Calculated properties

rev-vdW-DF2 run on the reaction Ru(cymene)(tmm)* + O* → Ru(cymene)* + CH2C(CH2)CH2O* on Ru(0001) precovered with 5.0 O per nm², 1.59 nm² cell, cymene: p-cymene, tmm: trimethylenemethane (remark: DFT didn't follow the whole path) finished: Ru-C distance in the transition state (breaking bond) = 2.18 Å, C-O distance in the transition state (forming bond) = 3.81 Å, magnitude of the transition state's imaginary frequency (rigid slab) = 83 cm-1, net Bader charge on the adsorbate in the transition state = -0.48 e, zero-point correction to the forward barrier = -0.02 eV